Calculated properties

| formula | space group | method | result |
|---|---|---|---|
| C₈H₇N₅O₂ | No. 2 | r²SCAN+rVV10 | calculated minimum direct band gap 2.60 eV |
| C₄H₆PtS₆ | No. 14 | r²SCAN+rVV10 | calculated minimum direct band gap 1.23 eV; calculated band gap including spin-orbit coupling 1.16 eV |